DFT results

(101) surface of α-cristobalite SiO2 with 4.9 Q³ silanols/nm², band of the antisymmetric C-H stretch of CH3 bonded to C (4 modes per cell) at the reacting site after the step O-SiMe3* + AlMe2(OiPr) → O-AlMe(OiPr)* + SiMe4 (earlier: SiMe3(NMe2) binds at O-H and loses NMe2 as HNMe2), computational cell 1.6 nm² in area by rev-vdW-DF2 (remark: such values missed their lab check in r2SCAN+rVV10; the product may have lower forms) -> intensity-weighted band center in the harmonic approximation 3013 cm-1
monoclinic HfO2 (P21/c, monoclinic), complex of a substitutional Si impurity at the Hf site and a Cu interstitial, charge 0, C1 symmetry, local vibrational mode: the highest of 2 by RPBE at r2SCAN's lattice (remark: its lab check passed, but had no case like this) -> harmonic wavenumber ν̃ 922 cm-1
GaN, complex of a substitutional S impurity at the N site and a substitutional Sc impurity at the Ga site, charge +1, C3v symmetry, local vibrational mode: the 2nd highest of 2, mainly a stretch of Sc-S, in a phonon gap by RPBE at r2SCAN's lattice (remark: its lab check passed, but had no case like this) -> harmonic wavenumber ν̃ 389 cm-1
amorphous Al2O3 surface with 7.2 OH groups per nm², loss peak (mostly the O-H stretch of OH bonded to Al; the lower in wavenumber of 2 such) in the infrared difference spectrum (after less before, reacting groups only, field normal to the surface, 20 cm-1 line width) of the step O-H* + HfCl4 → O-HfCl3* + HCl, computational cell 1.1 nm² in area by r2SCAN+rVV10 (remark: such values missed their lab check in r2SCAN+rVV10; one small patch, and a learned potential made the glass; other bonds also changed, which the equation doesn't show; the product may have lower forms) -> band position (harmonic approximation) 3851 cm-1
β-Si3N4(10-10) functionalized with NH2 at 4.5/nm² and NH at 4.5/nm², band of the wag of NH2 bonded to Hf and Si (mixed with the twist of NH2 bonded to Hf and Si; one mode per cell) at the reacting site after the step N-H* + HfCl4 → N-HfCl3* + HCl, computational cell 1.3 nm² in area by r2SCAN+rVV10 (remark: such values missed their lab check in r2SCAN+rVV10; the product may have lower forms) -> band position (harmonic approximation) 979 cm-1, ν̃_harm with H replaced by ²H 772 cm-1